First-principles data

ordered Cd₀.₇₅Zn₀.₂₅O (P-43m), (110)-plane biaxial strain: +0.5% by DFT (r2SCAN) -> volume 15.1 Å³/atom
PtCo₄Hf (F-43m) by DFT (PBEsol) -> density of states within about 0.2 eV of the Fermi level 1.461 states/eV per atom, spin polarisation near the Fermi level -75.13 %, largest spin moment on one atom 1.440 μB